Crystal; Symmetry; Method; E_f [eV per atom]
monoclinic Be1 Mg3 S3 Se1; Cm, no. 8; PET-OMat-S (machine-learned potential); -1.2
monoclinic As1 Ba1 Mg2 P3 Sr3; Cm, no. 8; mBEEF; -1.2
orthorhombic Li3 Se2 Ta1 Te2; Cmm2, no. 35; GGA-PBEsol; -0.8
LaAgZnGa2; I-4m2; PET-OMat-S (machine-learned potential); -0.5